First-principles data

| crystal | symmetry | method | volume [Å³/atom] |
|---|---|---|---|
| AlAu3 | #187 | r²SCAN | 17 |